DFT results

Q: What does PBE give for P substituting for Te (site 5 of 5) in Cd5HgSTe5 (P3m1) (1 in 15)?
A: The energy of substitution is 1.49 eV.